Simulation summary

CCSD(T)//PBE0-D3(BJ) gives the gas-phase reaction IrCp(CO)(NCMe) → IrCp(CO) + MeCN (NCMe: acetonitrile) (remark: not checked against measurements; a ground state's spin is unsure) a BDE_298 of 161.1 kJ mol⁻¹.
TASK gives O vacancy near the amorphous SiO<sub>2</sub>/amorphous InGaZnO<sub>4</sub> interface (distance from interface 1 into the amorphous InGaZnO<sub>4</sub>: 0.8 Å) (remark: one site in one model; a metastable level in HSE06; the glass itself may hold the carrier; the same calculation in HSE06 missed its lab check) an ε(+1/0) − E<sub>VBM</sub>, a-InGaZnO<sub>4</sub> of 1.60 eV.
PBE0-D3(BJ) on r²SCAN+rVV10 geometries gives the reaction Ti-O + H2O → Ti-OH + H-O of one molecule with one Ti-O bond in a-TiO<sub>2</sub> (local geometry of one bond selected for a low transition state: length 1.92 Å, Ti–O–Ti angles involving it 105° and 114°, 5 O nearest neighbours at the attacked Ti, 3 Ti at the leaving O) (remark: barely checked against measurements; a learned potential made the glass; other bonds change too; probably about 0.2 eV too low, to judge by coupled cluster on molecules; the search is unsure in glasses with a metal; the attacked bond doesn't fully break) a transition state energy E<sub>TS</sub> (referenced to the free gas and pristine glass) of -0.33 eV and an activation barrier ΔE‡ referenced to the molecule's most stable precursor state at the bond of 0.51 eV.
r²SCAN+rVV10 predicts that the reaction Si-H* + SiH(NMe2)3 → Si-SiH(NMe2)2* + HNMe2 (ligand exchange on a hydrogen-ended surface) on Si0.5Ge0.5(100)-(2×1), with one H on each dimer atom (1.22 nm² cell) (remark: one random arrangement of the alloy) has a ΔZPE‡ (transition state minus adsorbed state) of 0.13 eV, a difference in zero-point energy between the transition state and the separated reactants of 0.14 eV, a ZPE shift of the initial-state adsorption energy (before reaction) of 0.01 eV and a zero-point correction to ΔE<sub>rxn</sub>, from the separated reactants to the separated products of 0.06 eV.
rev-vdW-DF2 gives BN on Ru(10-15) a d<sub>min</sub>(B–Ru), adsorbate B to surface Ru of 2.14 Å, a d<sub>min</sub>(N–Ru), adsorbate N to surface Ru of 2.01 Å and an adsorbate B–N bond length of 1.40 Å.
r²SCAN ΔSCF gives a Zn atom (neighbours O at 2.00, 2.01, 2.07, 2.11 and 2.16 Å; nearest metal In at 2.81 Å) in amorphous In-Ga-Zn-O (In:Ga:Zn = 4:1:1) (quenched sample no. 3, free of defects) (remark: not checked against measurements; a learned potential made the glass) an E<sub>B</sub>(Zn 2p) − ⟨E<sub>B</sub>(Zn 2p, defect-free film)⟩ of 0.05 eV.
optB88-vdW on rev-vdW-DF2 geometries predicts that an ordered monolayer of the thiol C6HF5S (R-SH → RS* + H*, R = pentafluorophenyl, H* on a surface anion) on pristine (-111) facet of monoclinic-phase HfO<sub>2</sub> (remark: this kind of calculation missed its lab check) has a surface density that minimises the energy per molecule, of the two values 2.29 and 3.44 of 2.29 molecules/nm².
r²SCAN+rVV10//rev-vdW-DF2 gives H abstraction from adsorbed SiH<sub>3</sub>OC(CH<sub>3</sub>)(CHC(CH<sub>3</sub>)(O)), giving SiH<sub>2</sub>OC(CH<sub>3</sub>)(CHC(CH<sub>3</sub>)(O))* + H*, on Co(0001) (remark: the same calculation in rev-vdW-DF2 missed its lab check; the path may rise further; it probably has a faster way to split; only an estimate, as no saddle converged; further bonds break past the saddle) a transition-state energy referenced to the vapour-phase reactant of -0.91 eV.
PBE0-D3(BJ)/SMD//B3LYP-D4 gives H<sub>3</sub>PO<sub>4</sub>-promoted hydrolytic cleavage of the Si–O bond of Si(OSiH<sub>3</sub>)<sub>2</sub>(NH<sub>2</sub>)-OSiH<sub>3</sub> (a cluster representing silicon oxynitride) in water (3 added explicit waters, c(etchant) = 1 mol/L, along the associative path) (remark: this method missed its lab check) a Gibbs energy ΔG of the post-reactive complex relative to the reactants at infinite separation (25 °C) of 2.2 kJ mol⁻¹.
ωB97X-D3(BJ) gives gaseous BMe2(OiPr)⁺ (doublet, cation of: isopropoxydimethylborane) a Hirshfeld charge on B of 0.32 e, a min. Hirshfeld charge per Me ligand of 0.17 e, a maximum Hirshfeld charge on a single methyl ligand of 0.27 e, a Hirshfeld charge on the isopropoxide ligand of 0.24 e, a Hirshfeld atomic spin population of boron of 0.14 and a lowest spin population on any one methyl ligand from Hirshfeld analysis of 0.21.
ωB97M-V//r²SCAN+rVV10 predicts that the reaction Al(acac)* + F* + Sn(acac)2(g) → Al(acac)2* + SnF(acac)(g) at a top Al atom (originally bonded to 5 F) on five-coordinate site of α-AlF<sub>3</sub>(01-12) (cell area 1.92 nm²) (remark: not checked against measurements; a state may be metastable) has an energy change on ligand uptake of 0.02 eV.
scalar-relativistic CCSD(T) gives a free pair of neutral germanium and cadmium atoms (vs. E<sub>cm</sub>, classical scattering on the repulsive part of V(r), lowest state found) (remark: not checked against measurements; a point of its curve is missing) a diffusion cross-section Q⁽¹⁾ at E = 100 eV of 4.49 Å² and a diffusion cross-section Q⁽¹⁾ at E = 300 eV of 2.91 Å².